Task: estimate the PET-OMat-S (machine-learned potential) result for a neutral silicon vacancy (next to 1 Si and 3 Sn) in trigonal Si2GeSn (P3m1, no. 156) (36-atom cell, from the pure elements).
Answer: formation enthalpy 1.5 eV

Q: What does DFT-LDA give for Th2Cd (I4/mcm)?
A: The density of states within about 0.4 eV of the Fermi energy is 1.208 states/eV per atom.